orthorhombic Bi4Ti3O12 (No. 41) by HSE06 → net magnetization 0.00 μB/atom
MgSn2S4 (No. 227) by r2SCAN → compression modulus 56 GPa
Y2Ni2O7 (No. 227) by r2SCAN+U → E_form -2.21 eV atom⁻¹
Lu2GeO5 (C2/c) by r2SCAN → elastic shear modulus 55 GPa, E-modulus 136 GPa
In4Se3 (No. 58), temperature: 600, bands: hse06, carriers: holes, doping: 19 by perturbation theory (r2SCAN) → ε_inf specified in the AMSET settings 12.0
PbTi3O7 (No. 15) by r2SCAN → net magnetization 0.00 μB/atom
ZrSnSi2Se6 (P312) by r2SCAN+rVV10, without spin-orbit coupling, at 300 K → electron density-of-states effective mass 4.60 mₑ, DOS effective mass md* for holes 3.73 mₑ
LaAcO2Te (No. 107) by r2SCAN+rVV10 → volumetric mass density 7.52 g/cm³, ΔE vs. competing phases 6 meV per atom, cohesive energy Ec 6.58 eV atom⁻¹